DFT results

- FeTaSe3 (space group P21/m): r2SCAN+rVV10 exfoliation energy 20.6 meV Å⁻²